Calculated properties

Crystal	Space group	System	Functional	Ionisation energy [eV]
Ag2MgGeTe4	I-42m	(001) surface	r2SCAN+rVV10	5.18
NaSbBr4	P2/c	(11-1) surface	r2SCAN+rVV10	6.55
Cs2SiP2	Ibam	(010) surface	DFT-r2SCAN	1.89
bismuth nickel manganese oxide	C2/c	(111) surface	r2SCAN+U	5.18
pyrochlore gadolinium hafnate	-	(110) surface	DFT-r2SCAN	5.65
CaMgPb	Pnma	(210) surface	DFT-r2SCAN	3.99
α-sodium aluminate	-	(0001) surface	r2SCAN+rVV10	1.71
hafnium tungstate	C2/c	(110) surface	DFT-r2SCAN	9.46